[r2SCAN meta-GGA] Ni9PdPt2 in P4/mmm: Fermi-level DOS including spin-orbit effects = 1.28 per eV per atom